MoS$_{2}$ bilayer capped with a WS$_{2}$ monolayer and stacked AbA BaB AcA from bottom to top, atomic planes listed from the bottom, A/B/C for anions, layers strained to share one in-plane unit cell by optB86b-vdW (remark: not checked against measurements) → interlayer distance between the facing atomic planes of layers 1 and 2 from the bottom 3.056 Å, interlayer distance between the facing atomic planes of layers 2 and 3 from the bottom 3.056 Å
5-layer stack of GaSe in AbbA CaaC AbbA CaaC AbbA stacking, atomic planes listed from the bottom, A/B/C for anions and a/b/c for cations by r2SCAN+rVV10 → interlayer distance between the facing atomic planes of layers 1 and 2 from the bottom 3.303 Å, interlayer distance between the facing atomic planes of layers 2 and 3 from the bottom 3.295 Å, interlayer distance between the facing atomic planes of layers 3 and 4 from the bottom 3.295 Å, interlayer distance between the facing atomic planes of layers 4 and 5 from the bottom 3.303 Å
a 3-layer stack of WSi2N4 in AbBcBbA BcCaCcB CbBaBbC stacking, sites lettered from the bottom, anions in capitals by r2SCAN+rVV10 → interlayer distance between the facing atomic planes of layers 1 and 2 from the bottom 2.994 Å, interlayer distance between the facing atomic planes of layers 2 and 3 from the bottom 2.896 Å
multilayer WSe$_{2}$ with 5 layers in AbA-BaB-AbA-BaB-AbA registry, atomic planes listed from the bottom, A/B/C for anions and a/b/c for cations by optB86b-vdW (remark: not checked against measurements) → interlayer distance between the facing atomic planes of layers 1 and 2 from the bottom 3.189 Å, interlayer distance between the facing atomic planes of layers 2 and 3 from the bottom 3.190 Å, interlayer distance between the facing atomic planes of layers 3 and 4 from the bottom 3.190 Å, interlayer distance between the facing atomic planes of layers 4 and 5 from the bottom 3.189 Å